Task: estimate the r2SCAN0 result for lithium beryllium phosphate (LiBePO<sub>4</sub>) [Pc, monoclinic].
Answer: formation enthalpy -2.76 eV per atom

Task: estimate the PBE result for SrCu2O2 [I41/amd].
Answer: formation enthalpy -1.37 eV per atom

Q: What does PBE give for potassium hexafluorochromate(IV) (K<sub>2</sub>CrF<sub>6</sub>) [Fm-3m, cubic]?
A: The formation enthalpy is -2.74 eV per atom.

Q: What does HSE06 give for CaAl2ThO6 [P21/m]?
A: The formation enthalpy is -3.38 eV per atom.